Calculated properties

[r²SCAN] cubic IrAl (space group Pm-3m), He_i, ground-state configuration, He adjacent to 1 Al (remark: the real crystal is probably full of vacancies, unlike this ideal one): net Bader charge of helium = -0.16 e, Bader atomic volume of helium = 3.6 Å^3
[r2SCAN+rVV10] amorphous Ta3N5 network, one He atom, lowest-energy interstitial site of one cell, centre 2.53 Å from the nearest pristine host atom, shortest contact with the host He···N 2.57 Å, static configuration (remark: a learned potential made the glass): helium partial charge from Bader analysis = -0.04 e, maximum atomic displacement of the glass = 0.07 Å, deformation energy of the glass = 0.01 eV
[r²SCAN] hexagonal WC (tungsten carbide) (space group P-6m2), V_W–He complex, He with 6 C and 8 W neighbors: net Bader charge of helium = -0.10 e, Bader atomic volume of helium = 5.0 Å^3